First-principles data

Ga2SeS (space group P63mc) by PBE+D3(BJ) -> heat of formation -0.6 eV/atom
ordered Na0.5Li0.5ScTe2 (space group P4/mmm) by AM05 (remark: doubtful) -> average DOS within approximately ±0.2 eV of the Fermi level 0.161 states/eV per atom
ordered Rb0.25Cs0.75Br0.25I0.25Cl0.5 (space group P4/mmm) by DFT-PBEsol -> heat of formation -1.9 eV/atom
Hf3ZrO8 (space group P-42m), -1% uniaxial strain along [001] by DFT (r2SCAN) (remark: doubtful: two programs disagree under PBEsol) -> shortest Zr nearest-neighbour distance 2.081 Å, maximum first-shell Zr–neighbour separation r_max 2.081 Å